DFT results

GGA-PBEsol gives TaW2Mo2C5 (P-6m2) a DOS near E$_{F}$ (about ±0.4 eV) of 0.295 states/eV per atom, a Voigt–Reuss–Hill shear modulus of 241.6 GPa, a VRH Young's modulus of 595.6 GPa, a highest phonon frequency at q = 0 for the cell used in the calculation of 746.1 1/cm, a configurational energy relative to the ordered P3m1 structure containing 7% unlike pairs of 0.063 meV per atom and a Poisson's ratio (Voigt–Reuss–Hill average) of 0.233. r²SCAN gives Fe1 Mn1 P2 (No. 9) a DOS near E$_{F}$ (about ±0.4 eV) of 0.484 states/eV per atom, a spin polarisation near the Fermi level of -50.78 % and a maximum atom-resolved spin moment of 1.702 μB. DFT-LDA predicts that Al1 N2 Ta1 (No. 174) has a DOS near E$_{F}$ (about ±0.4 eV) of 0.211 states/eV per atom. TPSS predicts that Ge3 P8 Si3 (No. 6) (remark: doubtful) has a DOS near E$_{F}$ (about ±0.4 eV) of 0.177 states/eV per atom. rVV10 gives C9 Si3 Sn4 (No. 156) ((0001) in-plane biaxial strain of +2.4%, no out-of-plane cell relaxation) a DOS near E$_{F}$ (about ±0.4 eV) of 0.157 states/eV per atom, a strain energy per atom of 14.84 meV per atom and an average in-plane stress (tensile positive) of 6.980 GPa. rev-vdW-DF2 predicts that C3 Ge3 Pb1 Si5 (No. 156) has a DOS near E$_{F}$ (about ±0.4 eV) of 0.283 states/eV per atom. GGA-PBEsol gives Cu3 O4 (No. 227) (fixed Co$_{3}$O$_{4}$ cell) a DOS near E$_{F}$ (about ±0.4 eV) of 0.812 states/eV per atom, a spin polarisation near the Fermi level of 17.70 % and a maximum atom-resolved spin moment of 0.490 μB. r²SCAN predicts that C14 Laves phase TaFe$_{2}$ has a DOS near E$_{F}$ (about ±0.4 eV) of 0.902 states/eV per atom, a spin polarisation near the Fermi level of 18.30 % and a maximum atom-resolved spin moment of 2.384 μB. LDA (VWN) predicts that Hf1 N6 Zr5 (No. 187) has a DOS near E$_{F}$ (about ±0.4 eV) of 0.264 states/eV per atom. GGA-PBEsol predicts that Re1 S2 Ta1 Te2 (No. 44) has a DOS near E$_{F}$ (about ±0.4 eV) of 0.482 states/eV per atom. DFT-LDA predicts that Ti3Mo3Co7 (R3m) has a DOS near E$_{F}$ (about ±0.4 eV) of 1.384 states/eV per atom. GGA-PBEsol predicts that Co1 Ni4 Si10 (No. 166) (uniaxial strain ε = -1% along [0001]) has a DOS near E$_{F}$ (about ±0.4 eV) of 0.227 states/eV per atom, a strain energy per atom of 1.065 meV per atom and an applied uniaxial stress (σ > 0 for tension) of -2.676 GPa. optB88-vdW predicts that Bi-2212 (Bi$_{2}$Sr$_{2}$CaCu$_{2}$O$_{8}$) (No. 139) (remark: doubtful) has a DOS near E$_{F}$ (about ±0.4 eV) of 0.164 states/eV per atom. GGA-PBE predicts that manganese diselenide (No. 227) (fixed MnS$_{2}$ cell) has a DOS near E$_{F}$ (about ±0.4 eV) of 0.489 states/eV per atom, a spin polarisation near the Fermi level of -8.75 %, a Voigt–Reuss–Hill shear modulus of 24.31 GPa, a VRH Young's modulus of 64.55 GPa, a C11 of 92.62 GPa and a C12 of 47.34 GPa. GGA-PBE gives Hf1 Se10 Ti4 (No. 164) ((0001) in-plane biaxial strain of -2.4%) a DOS near E$_{F}$ (about ±0.4 eV) of 0.312 states/eV per atom. PW91 predicts that C1 Hf4 N2 (No. 67) (pressurized to 5 GPa) has a DOS near E$_{F}$ (about ±0.4 eV) of 0.476 states/eV per atom. LAK gives Ge3 Ni8 Si1 (No. 187) a DOS near E$_{F}$ (about ±0.4 eV) of 0.534 states/eV per atom. GFN1-xTB (tight binding) predicts that C3 Ge1 Si8 (No. 8) (uniaxial strain ε = +1% along [001]) has a DOS near E$_{F}$ (about ±0.4 eV) of 0.164 states/eV per atom, a strain energy per atom of 0.800 meV per atom and an applied uniaxial stress (σ > 0 for tension) of 1.491 GPa. PBE+D3(BJ) gives WTaS2Se2 (P3m1) a DOS near E$_{F}$ (about ±0.4 eV) of 0.345 states/eV per atom. GGA-PBE gives Al2 B1 La1 (No. 180) a DOS near E$_{F}$ (about ±0.4 eV) of 0.483 states/eV per atom. GGA-PBEsol gives LiFeS2 (C2/m) (+1.5% biaxial strain in the (001) plane) (remark: doubtful) a DOS near E$_{F}$ (about ±0.4 eV) of 0.720 states/eV per atom. PW91 predicts that FeSb (Cmcm) has a DOS near E$_{F}$ (about ±0.4 eV) of 0.916 states/eV per atom and a maximum atom-resolved spin moment of 2.112 μB. GGA-PBE predicts that C2 Ta1 W1 (No. 166) has a DOS near E$_{F}$ (about ±0.4 eV) of 0.406 states/eV per atom. optB88-vdW predicts that As2 Au1 Co1 S2 (No. 4) ((010) in-plane biaxial strain of +3%) has a DOS near E$_{F}$ (about ±0.4 eV) of 0.550 states/eV per atom.